Calculated properties

[r2SCAN+rVV10] pristine (0001) facet of α-phase Al2O3, surface O atom (bonded to Al, and to Si of the adsorbate; 2.1 Å above the adsorbate-free surface's top heavy atom) beside reacted SiI4 (split into I3Si (on Al and O) and I (on Al)), areal coverage of 0.73 per square nanometer (remark: other products may be lower): oxygen–aluminum bond length = 1.79 Å, length of the O-Si bond to the adsorbed species = 1.56 Å